Cu2O (space group Pn-3m), interstitial H next to interstitial H, charge 0, atom: O with 1 H at 0.98 Å and 2 Cu at 1.81 to 1.90 Å, 1.0 Å from the defect / HSE06 ΔSCF on r²SCAN geometries (remark: such values missed their lab check) / ΔEB(O 1s) relative to the perfect crystal: 0.45 eV
InGaZnO4 (amorphous, quench rate = 270 K/ps), O atom (neighbours Zn at 2.09 Å (which has 4 O), In at 2.11 Å (5 O), In at 2.19 Å (6 O), In at 2.22 Å (5 O); 2.65 Å from the defect) at an O vacancy (charge 0; the missing O was bonded to 2 In and 1 Ga; nearest metals Ga at 1.7 Å, In at 2.0 Å, In at 2.5 Å, Zn at 2.9 Å and In at 3.0 Å) / LAK ΔSCF on r²SCAN geometries (remark: not checked against measurements; a learned potential made the glass) / O 1s binding energy relative to the average for oxygen in the defect-free film: 0.13 eV
α-quartz SiO2, aluminum–carbon complex (Al(Si)–C(Si)), charge -1, atom: O with 1 C at 1.32 Å and 1 Al at 1.77 Å, 1.3 Å from the defect / HSE06 ΔSCF on r²SCAN geometries (remark: such values missed their lab check) / ΔEB(O 1s) relative to the perfect crystal: -1.48 eV
amorphous InGaZnO4 capped with amorphous SiO2 (model no. 2), O atom (bonded to 1 H at 0.97 Å, 2 Zn at 1.99 to 2.02 Å and 1 In at 2.28 Å; bonded to the added H; 1.0 Å into the amorphous InGaZnO4 from the interface) at interstitial H (charge +1; 0.1 Å into the amorphous InGaZnO4 from the interface) in a stack / HSE06 ΔSCF (remark: atoms' shifts narrowly missed their lab check; one small model of the interface) / O 1s CLS vs. the same atom with the defect absent: 3.23 eV
Al2O3 on GaN(0001), O atom (bonded to 3 Al at 1.73 to 1.89 Å; 2.2 Å from the defect's centre; 3.0 Å into the amorphous Al2O3 from the interface at the Ga face (0001) of GaN) at an O vacancy (charge 0; 3.6 Å into the amorphous Al2O3 from the interface at the Ga face (0001) of GaN) in a stack / PBEsol ΔSCF on HSE06 geometries (remark: atoms' shifts narrowly missed their lab check; one small model of the interface; the glass has partly ordered) / O 1s CLS vs. the same atom with the defect absent: 0.14 eV / initial-state O 1s binding energy shift relative to the same atom in the defect-free structure: 0.33 eV / contribution of final-state screening to the oxygen 1s XPS shift compared with the same atom without the defect: -0.19 eV
amorphous In-Ga-Zn oxide (In:Ga:Zn = 1:3:2), O atom (neighbours Ga at 1.85 Å (which has 4 O), Ga at 1.88 Å (4 O), In at 2.12 Å (5 O); 2.57 Å from the defect) at an O vacancy (charge 0; the missing O was bonded to 1 In, 1 Ga and 1 Zn; nearest metals Zn at 1.5 Å, Ga at 1.6 Å, In at 2.5 Å, Ga at 3.1 Å and Ga at 3.1 Å) / HSE06 ΔSCF on r²SCAN geometries (remark: not checked against measurements; a learned potential made the glass) / O 1s binding energy relative to the average for oxygen in the defect-free film: 0.65 eV
amorphous phase of In-Ga-Zn-O with 4:1:1 cation stoichiometry, O atom (neighbours In at 2.06 Å (which has 5 O), In at 2.09 Å (5 O), In at 2.11 Å (5 O)), quenched structure 1, no defects / HSE06 ΔSCF on r²SCAN geometries (remark: not checked against measurements; a learned potential made the glass) / O 1s binding energy relative to the average for oxygen in the defect-free film: -0.47 eV
4H-SiC(0001):H (one H on every first-layer Si), O atom (in HO2; bonded to H and O) of reacted O3 (split into OH (with H from the slab, on Si) and HO2 (with H from the slab, on Si)), adsorbed at a surface density of 1.02 × 10¹⁴ per cm² / r²SCAN ΔSCF on r²SCAN+rVV10 geometries (remark: not checked against measurements; other products may be lower; less sure, as electrons probably drifted into a level that the hole pulls down) / chemical shift ΔEb of the oxygen 1s binding energy relative to oxygen bonded to oxygen in O3 vapour: -3.10 eV / final-state contribution to the O 1s core-level shift relative to O bonded to O in gas-phase O3: -2.34 eV
β-Ga2O3 (space group C2/m), Bi on Ga's site, charge +2, on the Ga site with 6 O at 1.94 to 2.07 Å, atom: O with 2 Ga at 1.89 to 2.01 Å and 1 Bi at 2.07 Å, 2.1 Å from the defect / r²SCAN ΔSCF (remark: such values missed their lab check) / O 1s XPS chemical shift vs. the equivalent site in the defect-free crystal: 1.32 eV / O 1s core-level shift with respect to the site-averaged pristine bulk value: 1.09 eV / initial-state O 1s binding-energy shift with respect to the corresponding site in the pristine crystal: 1.79 eV / core-hole screening component of the oxygen 1s XPS chemical shift vs. the same crystallographic site in the defect-free crystal: -0.47 eV
amorphous In-Zn oxide (In:Zn = 1:5), O atom (of a hydroxyl; neighbours Zn at 1.99 Å (which has 4 O), Zn at 2.00 Å (4 O), Zn at 2.08 Å (4 O); H at 0.977 Å; 0.98 Å from the defect) at interstitial H (charge +1; as a hydroxyl; nearest metals Zn at 2.5 Å, Zn at 2.5 Å, Zn at 2.5 Å, Zn at 2.6 Å and Zn at 2.7 Å) / LAK ΔSCF on r²SCAN geometries (remark: a learned potential made the glass; without the cell's charged background, about 0.2 eV higher per unit of positive charge) / O 1s binding energy relative to the average for oxygen in the defect-free film: 2.08 eV
SiO2 on diamond(111), O atom (bonded to 2 Si at 1.60 Å with an angle of 153°; 4.9 Å into the amorphous SiO2 from the interface) in a stack / r²SCAN ΔSCF on HSE06 geometries (remark: atoms' shifts narrowly missed their lab check; one small model of the interface) / O 1s BE shift (reference: mean peak position inside the amorphous SiO2 film): -0.02 eV
layer of (001)-oriented m-HfO2 with an amorphous SiO2 underlayer, O atom (bonded to 1 Si at 1.61 Å and 2 Hf at 2.25 to 2.31 Å; 4.6 Å from the defect's centre; 0.2 Å into the monoclinic HfO2 from the interface) at an O vacancy with 2 La in place of 2 Hf beside it (charge -1; spin moment 1 μB; 0.9 Å into the monoclinic HfO2 from the interface) in a stack / r²SCAN ΔSCF on HSE06 geometries (remark: atoms' shifts narrowly missed their lab check; one small model of the interface; the mean of any spin-split line; includes a wider rearrangement of the stack) / O 1s BE shift vs. the mean BE inside defect-free m-HfO2: 0.34 eV
amorphous indium zinc oxide with an atomic In:Zn ratio of 1:1, random atom, in the absence of defects / r²SCAN ΔSCF (remark: not checked against measurements; a learned potential made the glass) / average O 1s binding energy shift of the 4 O atoms coordinated by 4 In, with respect to the O average in the defect-free film: -0.15 eV / site-averaged oxygen 1s core-electron binding energy shift (ΔCEBE) for the 4 sites bonded to 1 indium and 3 zinc atoms, relative to the oxygen mean in the defect-free film: -0.04 eV / ΔEB(Zn 2p) relative to the Zn average in the defect-free film (mean of 8 sites): 0.06 eV / lowest of 8 site-resolved zinc 2p binding-energy shifts, with the zinc mean in the defect-free film taken as zero: -0.31 eV / Zn 2p core-level binding energy shift relative to the Zn average in the defect-free film (maximum over 8 sites): 0.32 eV / 1σ spread of the Zn 2p core-level binding-energy shift over 8 sites: 0.22 eV
CaF2 (space group Fm-3m), oxygen–oxygen complex (O(F)–O(F)), charge 0, atom: O with 1 O at 1.54 Å and 4 Ca at 2.26 to 2.66 Å, part of the defect / r²SCAN ΔSCF (remark: such values missed their lab check) / O 1s core-level shift with respect to O_F in the -1 charge state: 3.97 eV / initial-state contribution to the O 1s core-level shift relative to substitutional O on the F site in charge state -1: 3.62 eV / final-state relaxation contribution to the O 1s BE shift (reference: O on the F sublattice at charge -1): 0.35 eV
hydroxylated α-Al2O3(0001) slab carrying 15.3 bridging OH groups per square nanometer of surface, O atom (bonded to Mo; accepting an H bond from O) of intact adsorbed MoOCl4, adsorbed at a surface density of 0.73 × 10¹⁴ per cm² / r²SCAN ΔSCF on r²SCAN+rVV10 geometries (remark: not checked against measurements; a bond of the surface opens; less sure, as electrons probably drifted into a level that the hole pulls down) / chemical shift ΔEb of the oxygen 1s binding energy relative to oxygen bonded to molybdenum in MoOCl4 vapour: -3.36 eV / final-state relaxation contribution to the O 1s chemical shift from oxygen bonded to molybdenum in the free MoOCl4 molecule: -1.40 eV
structural model 3 of SiO2 on (001)-oriented Si, O atom (bonded to 2 Si at 1.60 Å with an angle of 163°; 5.5 Å from the defect's centre; 3.6 Å into the amorphous SiO2 from the interface) at interstitial H (charge +1; 4.8 Å into the amorphous SiO2 from the interface) in a stack / PBEsol ΔSCF on HSE06 geometries (remark: atoms' shifts narrowly missed their lab check; one small model of the interface) / O 1s CLS vs. the same atom with the defect absent: 0.49 eV / initial-state O 1s binding energy shift relative to the same atom in the defect-free structure: 0.48 eV / contribution of final-state screening to the oxygen 1s XPS shift compared with the same atom without the defect: 0.01 eV